Computed values

Calculations on Hf3Ti4C2N5 (space group R3m) with r2SCAN yield a density of states within about 0.4 eV of the Fermi level of 0.327 states/eV per atom.
With HSE06, we obtain for La3Rh9B2Sb (space group P-3m1) a density of states within about 0.4 eV of the Fermi level of 0.458 states/eV per atom.
With HSEsol, we obtain for Ag4Cu5 (space group Cm) a density of states within about 0.4 eV of the Fermi level of 0.235 states/eV per atom.
Calculations on the neutral point defect V_In (next to 9 In and 3 Sn) in In5Sn (space group R32) (24-atom cell) with PBEsol (remark: doubtful) yield a density of states within about 0.4 eV of the Fermi level of 0.546 states/eV per atom.
Calculations on ScCoCuSn (space group F-43m) with HSE06 yield a density of states within about 0.4 eV of the Fermi level of 0.545 states/eV per atom.
With HSE06, we obtain for HfTaFe4 (space group F-43m) a density of states within about 0.4 eV of the Fermi level of 0.390 states/eV per atom, a spin polarisation near the Fermi level of 54.86 %, a shear modulus (Hill average) of 92.49 GPa, a Young's modulus (Hill average) of 231.5 GPa, an elastic constant C11 of 285.4 GPa and an elastic constant C12 of 90.29 GPa.
With PBEsol, we obtain for Ni5Sn3 (space group Cmmm) a density of states within about 0.4 eV of the Fermi level of 0.551 states/eV per atom.
Calculations on a neutral Y-on-Bi antisite in YAuBi2 (space group P4/mmm) (32-atom cell) with LDA yield a density of states within about 0.4 eV of the Fermi level of 0.461 states/eV per atom.
With LDA, we obtain for Mo3VS5Se3 (space group Pm) a density of states within about 0.4 eV of the Fermi level of 0.342 states/eV per atom.
With optB88-vdW, we obtain for the neutral point defect V_Se (site 8 of 8) in TaWMo2Se8 (space group Cm) (24-atom cell) a density of states within about 0.4 eV of the Fermi level of 0.207 states/eV per atom.
With r2SCAN, we obtain for L12 Pt3Sn (space group Pm-3m) a density of states within about 0.4 eV of the Fermi level of 0.323 states/eV per atom.
Calculations on a neutral O interstitial in FePt2Ni5 (space group Cmmm) (32-atom cell) with r2SCAN yield a density of states within about 0.4 eV of the Fermi level of 0.846 states/eV per atom, a spin polarisation near the Fermi level of -66.35 % and a largest spin moment on one atom of 3.286 μB.
With SOGGA, we obtain for the point defect Cu_Mn in TiMn2Al (space group P4/mmm) (1 in 16) a density of states within about 0.4 eV of the Fermi level of 0.713 states/eV per atom, a spin polarisation near the Fermi level of -51.50 %, a net spin moment of the cell of 19.83 μB and a largest spin moment on one atom of 1.847 μB.
Calculations on Ti3Co2Au3 (space group P-62m) with r2SCAN yield a density of states within about 0.4 eV of the Fermi level of 0.660 states/eV per atom.
Calculations on LaCoGa6 (space group P4/mmm) with HISS yield a density of states within about 0.4 eV of the Fermi level of 0.246 states/eV per atom.
With r2SCAN, we obtain for the point defect Ta_Hf in Hf3Ti3GeSi2 (space group P31m) (1 in 9) a density of states within about 0.4 eV of the Fermi level of 0.514 states/eV per atom.
With GAM, we obtain for Co5Pd3 (space group I4/mmm) a density of states within about 0.4 eV of the Fermi level of 1.145 states/eV per atom, a spin polarisation near the Fermi level of -77.78 % and a largest spin moment on one atom of 1.980 μB.
With optB86b-vdW, we obtain for Mg4Bi3 (space group I-43d) a density of states within about 0.4 eV of the Fermi level of 0.500 states/eV per atom.
With PBEsol, we obtain for a neutral Al-on-Ni antisite in FeCoNiAl (space group F-43m) (32-atom cell) a density of states within about 0.4 eV of the Fermi level of 0.929 states/eV per atom, a spin polarisation near the Fermi level of -55.37 %, a net spin moment of the cell of 32.91 μB and a largest spin moment on one atom of 2.695 μB.
Calculations on the point defect Cd_Zn in TiPd2Zn (space group I4/mmm) (11.1% Cd) with HSE06 (remark: doubtful: the average over energy may be far from the value at the Fermi level itself, and can even change the other way) yield a density of states within about 0.4 eV of the Fermi level of 0.454 states/eV per atom.
With r2SCAN+D3(BJ), we obtain for the point defect Ge_Se (site 2 of 2) in niobium(IV) selenide (space group P63/mmc) (1 in 32) a density of states within about 0.4 eV of the Fermi level of 0.590 states/eV per atom.
Calculations on the neutral point defect V_Ru in Ru2GaP (space group P4/mmm) (32-atom cell) with r2SCAN (remark: doubtful: the average over energy may be far from the value at the Fermi level itself, and can even change the other way) yield a density of states within about 0.4 eV of the Fermi level of 0.295 states/eV per atom.
Calculations on Sr4MgZn3 (space group I4/mmm) with PBEsol yield a density of states within about 0.4 eV of the Fermi level of 0.747 states/eV per atom.
Calculations on the point defect Ca_Sr in SrAgSi (space group P63/mmc) (1 in 8) with optB88-vdW yield a density of states within about 0.4 eV of the Fermi level of 0.681 states/eV per atom.
Calculations on Al substituting for Hg in HgCr2Se4 (space group I41/amd) (1 in 4) with PBEsol yield a density of states within about 0.4 eV of the Fermi level of 0.233 states/eV per atom, a spin polarisation near the Fermi level of 37.14 %, a net spin moment of the cell of 24.2 μB and a largest spin moment on one atom of 2.932 μB.
Calculations on a neutral Au vacancy in AuAg2 (space group I4/mmm) (27-atom cell) with r2SCAN yield a density of states within about 0.4 eV of the Fermi level of 0.253 states/eV per atom.
Calculations on Nb5V (space group C2/m) with HSE06 yield a density of states within about 0.4 eV of the Fermi level of 1.106 states/eV per atom.
Calculations on Ru substituting for Hf (12-fold site) in Hf5Te4 (space group I4/m) (1 in 15) with HISS yield a density of states within about 0.4 eV of the Fermi level of 0.428 states/eV per atom.
Calculations on the neutral point defect Cr_Mn in CeCr4Mn3O12 (space group Im-3) (40-atom cell) with r2SCAN (remark: not the ground state) yield a density of states within about 0.4 eV of the Fermi level of 0.169 states/eV per atom, a spin polarisation near the Fermi level of 97.68 %, a net spin moment of the cell of 49 μB and a largest spin moment on one atom of 3.863 μB.
With HSE06, we obtain for ScAgZnAl (space group F-43m) a density of states within about 0.4 eV of the Fermi level of 0.259 states/eV per atom.
With HSE06, we obtain for Ti3Sn (space group Pm-3m) a density of states within about 0.4 eV of the Fermi level of 0.911 states/eV per atom.
Calculations on Mg4RhAu (space group P2/m) with MVS yield a density of states within about 0.4 eV of the Fermi level of 0.376 states/eV per atom.